Within r2SCAN on HSE06 geometries, N on Si's site in β-Si3N4 (space group P63/m) (charge 0, spin 1/2, about C1 symmetry, nucleus: N with 1 N at 1.41 Å and 2 Si at 1.79 to 1.82 Å, 1.41 Å from the atom with the most spin) (remark: in a test radical the isotropic part was over 25% off the all-electron value) is found to have an isotropic ¹⁴N hyperfine coupling a of 7.74 MHz and an axial ¹⁴N hyperfine coupling b (A∥ = a + 2b) of 7.89 MHz.